Computed values

1. scheelite-type sodium bismuth tungstate (#82): r2SCAN+rVV10 E_f -2.20 eV/atom
2. Mg₃Pd₁₃Sb₂ (#139): r2SCAN E_f -0.43 eV/atom
3. CsAlSi (#129): PBE E_f -0.07 eV/atom
4. Li₂PdH₂ (#139): r2SCAN E_f -0.47 eV/atom